Calculated properties

When a surface Ti atom (bonded to 9 Ti, and to O and Ru of the adsorbate; 0.2 Å below the adsorbate-free surface's top heavy atom; one of 2 alike) beside reacted RuO4 (split into ORu (on Ti) and 3 × O (on Ti)) on clean Ti(0001) surface (coverage 0.84 per nm²) is calculated with r²SCAN ΔSCF on r²SCAN+rVV10 geometries (remark: its lab check passed, but had no case like this; other products may be lower), the Ti 2p3/2 core-level binding energy relative to EF (calibrated against one experimental peak) is 453.62 eV, the Ti 2p3/2 relative binding energy (substrate line set to zero) is -0.11 eV, the initial-state part of BE(Ti 2p3/2) − BE(substrate Ti 2p3/2) is -0.24 eV and the final-state (screening) contribution to the Ti 2p3/2 binding energy shift from the substrate line is 0.13 eV. We ran r²SCAN ΔSCF on r²SCAN+rVV10 geometries on a surface Ti atom (bonded to 5 N, and to Co and C of the adsorbate; 0.3 Å above the adsorbate-free surface's top heavy atom) beside the adsorbed product of the step CoCp(CO)2 → Co(C5H5)(CO)* + CO* on clean TiN(100) surface (coverage 0.86 per nm²) (remark: its lab check passed, but had no case like this; its calibration, in a metal, may not carry over; the product may have lower forms) and found that its Ti 2p3/2 core-level binding energy relative to EF (calibrated against one experimental peak) is 455.13 eV. When a surface Ti atom (bonded to 5 O, and to Cl of the adsorbate; 0.9 Å below the adsorbate-free surface's top heavy atom) beside reacted MoO2Cl2 (split into ClMoO2 (on O and Ti) and Cl (on Ti)) on clean (110) face of TiO2 in the rutile structure (coverage 0.87 per nm²) is calculated with PBEsol ΔSCF on r²SCAN+rVV10 geometries (remark: its lab check passed, but had no case like this; its calibration, in a metal, may not carry over; other products may be lower; less sure, as electrons probably drifted into a level that the hole pulls down; less sure for a transition metal in a compound), the Ti 2p3/2 core ionization energy (relative to the vacuum level of the surface with no adsorbate, calibrated using one experimental peak) is 463.46 eV.